First-principles data

formula & space group & system & functional & avg. NN distance rNN [angstrom] & vertical distance between the film's topmost and bottommost nuclei [angstrom] & shortest interatomic contact [angstrom] \\
\hline
LiTl & Pm3̄m & (110)-oriented surface, 12.1-Å-thick slab & r2SCAN & 2.948 & 9.831 & 2.906 \\
GdRhSi & Pnma & (110)-oriented surface, 3.7-Å-thick slab & PBEsol & 2.460 & 2.712 & 2.275 \\
Au₂Sb & P6₃/mmc & (112̄0)-oriented surface, 8.3-Å-thick slab & r2SCAN & 2.717 & 6.261 & 2.681 \\
BaMgGa₃ & I4̄m2 & (100)-oriented surface, 6.8-Å-thick slab & PBEsol & 2.806 & 4.718 & 2.589 \\